Calculated properties

Q: What does HSE06 give for Sn2TiGe3Se12 (P1)?
A: The calculated direct band gap is 1.854 eV.

Q: What does PBEsol give for YPt₂Ge₂ (P4/nmm) (remark: without LO-TO splitting)?
A: The highest optical phonon frequency at Γ is 265 cm^-1.

Task: estimate the vdW-DF-C09 result for RhCu7 (P2/m) (remark: doubtful: it includes the strain energy of another functional's geometry).
Answer: ΔH_f 0.0 eV atom⁻¹

Task: estimate the r2SCAN result for CaFeC (P4/nmm).
Answer: cell volume per atom 16 Å3/atom

Q: What does SevenNet-l3i5 (machine-learned potential) give for Ir₂PtPd (P4/mmm)?
A: The ΔH_f is 0.1 eV atom⁻¹.

Task: estimate the PBEsol result for Y₂Ag₆Al (C2/m).
Answer: ΔH_f -0.3 eV atom⁻¹

Q: What does HSE06 give for wurtz-kesterite Ag₂ZnSiS₄ (under uniaxial strain of +1.5% in the [010] direction)?
A: The cell volume per atom is 21 Å3/atom.

Task: estimate the r2SCAN+rVV10 result for PtTe₂ (platinum ditelluride) (P2₁/c).
Answer: bulk modulus B_0 81 GPa

Task: estimate the PBEsol+D3 result for Mg₂Sn₂P₃As (C2).
Answer: CBM effective mass 0.11 m0

Q: What does PBEsol give for CrRu8 (I4/mmm)?
A: The cell volume per atom is 13 Å3/atom.

Task: estimate the r2SCAN result for Cs₄RbAuO₂Te (P4/mmm) (keeping the Cs₄RbAuO₂Se lattice).
Answer: arithmetic mean of the Voigt and Reuss shear moduli 9.20 GPa, Young's modulus E in the Hill approximation 24.52 GPa, second-order elastic constant C11 42.51 GPa, second-order elastic constant C12 10.75 GPa and second-order elastic constant C13 15.11 GPa

Task: estimate the HSE06 result for MgNa₂SiSe₄ (I4̄2m).
Answer: CBM effective mass 0.26 m0

Q: What does rev-vdW-DF2 give for GeTiSe3 (R-3)?
A: The net magnetization is 0.0 μB/atom.

Task: estimate the PBEsol result for CdH₂F₄ (Fddd).
Answer: ε(0) 8

Task: estimate the HSE06 result for VRuCoCd (P4mm) (remark: doubtful: it includes the strain energy of another functional's geometry).
Answer: ΔH_f 0.0 eV atom⁻¹

Q: What does rev-vdW-DF2 give for RbLiSe (P4/nmm) (under uniaxial strain of -2.4% in the [100] direction)?
A: The cell volume per atom is 26 Å3/atom.

Task: estimate the r2SCAN result for LaAlTiO5 (C2/c) (on the lattice of LaAlSiO5).
Answer: avg. NN distance r_NN 1.853 angstrom and average distance from the Ti site to its 4 nearest neighbors 1.790 angstrom

Task: estimate the PET-OMat-S (machine-learned potential) result for Hg₃HfSe₂Br₆ (P2₁/c).
Answer: cell volume per atom 33 Å3/atom

Task: estimate the HSE06+D3 result for SO₂ (sulfurous anhydride) (Aea2) (at p = 2 GPa).
Answer: calculated direct band gap 4.992 eV and harmonic mean of the directional hole effective masses 1.609 m0

Task: estimate the r2SCAN result for VGe2 (P6222) (+3.6% biaxial strain in the (11-20) plane).
Answer: lattice parameter c 6.800 angstrom, ρ_calc 7.133 g/cc, avg. NN distance r_NN 2.648 angstrom, minimum distance from V to its nearest neighbors 2.659 angstrom, maximum first-shell bond length around vanadium 2.891 angstrom and out-of-plane strain ε_⊥ for the (112̄0) orientation -1.577 %
In experiments on VGe2 (C40 (CrSi2 type), P6222), a = 4.806, c = 6.634 Å (metastable, synthesized at high pressure, X-ray powder diffraction).

Task: estimate the LDA result for chalcopyrite copper aluminum selenide (I4̄2d).
Answer: harmonic mean of the directional hole effective masses 0.348 m0

Task: estimate the r2SCAN result for VMo8 (I4/mmm) (+2.4% biaxial strain in the (001) plane, other dimensions held).
Answer: avg. NN distance r_NN 2.746 angstrom, minimum distance from V to its nearest neighbors 2.745 angstrom and maximum first-shell bond length around vanadium 2.745 angstrom

Q: What does HSE06 give for CsKCu₂C₄ (P4/mmm) (+0.5% equibiaxial strain in (001))?
A: The calculated band gap is 3.1 eV.

Q: What does WC give for Ba₂MnZn₂As₂O₂ (I4/mmm) (ferromagnetic) (remark: doubtful: it includes the strain energy of another functional's geometry)?
A: The ΔH_f is -1.4 eV atom⁻¹.

Q: What does r2SCAN give for Pb₂Cd₃SnS₆ (P3m1)?
A: The cell volume per atom is 23 Å3/atom.

Task: estimate the SevenNet-l3i5 (machine-learned potential) result for MnCu14Sn (P4/mmm).
Answer: ΔH_f 0.1 eV atom⁻¹

Q: What does LDA give for C₂₀H₁₄N₂O₂ (P1̄) (remark: doubtful: it includes the strain energy of another functional's geometry)?
A: The ΔH_f is -0.1 eV atom⁻¹.

Task: estimate the PBEsol result for LaAuS₂ (Pc).
Answer: ΔH_f -1.3 eV atom⁻¹

Task: estimate the r2SCAN result for La₃Ir₇Pd₂ (R3̄m).
Answer: ΔH_f -0.6 eV atom⁻¹

Task: estimate the PBEsol result for Nd2MnReSn2 (P-4m2) (remark: doubtful).
Answer: unit-cell edge length a 4.432 angstrom, lattice parameter c 7.135 angstrom, ρ_calc 9.087 g/cc, avg. NN distance r_NN 2.846 angstrom, minimum distance from Mn to its nearest neighbors 2.715 angstrom and maximum first-shell bond length around manganese 2.715 angstrom

Q: What does HSE06 give for MnFe₂PdCo₂ (P4mm)?
A: The ΔH_f is -0.4 eV atom⁻¹.

Q: What does HSE06+D3 give for CH4N2O (Pnma)?
A: The ρ_calc is 1.528 g/cc, the avg. NN distance r_NN is 1.074 angstrom, the unit-cell edge length a is 7.579 angstrom, the unit cell dimension b is 7.105 angstrom, the lattice parameter c is 4.848 angstrom and the O-site bond distance averaged over the first neighbor shell is 1.259 angstrom.